Ca6N2Te3 (I4/mmm) by r2SCAN+rVV10 -> CBM effective mass 0.75 m0
K3GdGe3O8(OH)2 (Pnma) by r²SCAN -> CBM effective mass 0.48 m0
Cr2O8PdSr (P-3, trigonal) by r²SCAN -> CBM effective mass 4.70 m0
O12Pu3Rb2Zn (R-3m, rhombohedral) by r²SCAN -> CBM effective mass 27.00 m0
AcF8Li2U (I-4, tetragonal) by r2SCAN+U -> CBM effective mass 0.63 m0
AgBeF5Sr (Cmcm, orthorhombic) by r²SCAN -> CBM effective mass 0.69 m0
BiBr6Cs3 (P4_2/m, tetragonal) by r2SCAN+rVV10 -> CBM effective mass 0.84 m0
As4Cu3La3 (I-43d, cubic) by r²SCAN -> CBM effective mass 0.40 m0